Within ωB97X-D3(BJ), gaseous InMe2(SiCl3)⁻ (doublet, anion of: dimethyl(trichlorosilyl)indium) is found to have a stockholder (Hirshfeld) charge on In of 0.12 e, a stockholder (Hirshfeld) charge on each methyl ligand of -0.30 e, a Hirshfeld charge on the trichlorosilyl ligand of -0.51 e, an unpaired spin population on indium from Hirshfeld analysis of 0.69, a Hirshfeld spin population on each methyl ligand of 0.09 and a Hirshfeld spin population on the trichlorosilyl ligand of 0.14.

gaseous InHF (name: fluorohydridoindium) was studied in ωB97X-D3(BJ), where its stockholder (Hirshfeld) charge on In equals 0.49 e, its stockholder (Hirshfeld) charge on H equals -0.10 e, its stockholder (Hirshfeld) charge on F equals -0.39 e, its unpaired spin population on indium from Hirshfeld analysis equals 0.71, its unpaired spin population on hydrogen from Hirshfeld analysis equals 0.22 and its unpaired spin population on fluorine from Hirshfeld analysis equals 0.07.

gaseous InCl3(thf) (name: trichloro(tetrahydrofuran)indium) was studied in ωB97X-D3(BJ), where its stockholder (Hirshfeld) charge on In equals 0.55 e, its least positive chlorine partial atomic charge (Hirshfeld) equals -0.28 e, its most positive Hirshfeld charge on a single Cl atom equals -0.27 e and its Hirshfeld charge on the tetrahydrofuran ligand equals 0.27 e.

Within ωB97X-D3(BJ), gaseous InMe2(OH) (name: hydroxodimethylindium) is found to have a stockholder (Hirshfeld) charge on In of 0.67 e, a stockholder (Hirshfeld) charge on each methyl ligand of -0.17 e and a total Hirshfeld charge on the hydroxido ligand of -0.33 e.

Within ωB97X-D3(BJ), gaseous InMeBr⁺ (singlet, cation of: bromo(methyl)indium) is found to have a stockholder (Hirshfeld) charge on In of 0.91 e, a Hirshfeld fragment charge of the CH3 ligand of 0.09 e and a stockholder (Hirshfeld) charge on Br of -0.01 e.

gaseous InMeI⁺ (singlet, cation of: iodo(methyl)indium) was studied in ωB97X-D3(BJ), where its stockholder (Hirshfeld) charge on In equals 0.84 e, its Hirshfeld fragment charge of the CH3 ligand equals 0.07 e and its stockholder (Hirshfeld) charge on I equals 0.09 e.

Within ωB97X-D3(BJ), gaseous InBr3(CO)⁺ (doublet, cation of: tribromo(carbonyl)indium) is found to have a stockholder (Hirshfeld) charge on In of 0.62 e, a least positive bromine partial atomic charge (Hirshfeld) of -0.04 e, a most positive Hirshfeld charge on a single Br atom of 0.09 e, a sum of Hirshfeld atomic charges over the CO ligand of 0.24 e, an unpaired spin population on indium from Hirshfeld analysis of 0.01 and a lowest Hirshfeld spin population on a single Br atom of 0.00.

gaseous InH(OMe)2 (name: hydridodimethoxoindium) was studied in ωB97X-D3(BJ), where its stockholder (Hirshfeld) charge on In equals 0.72 e, its partial charge (Hirshfeld) of the lone H on central In equals -0.10 e and its Hirshfeld charge per OMe ligand equals -0.31 e.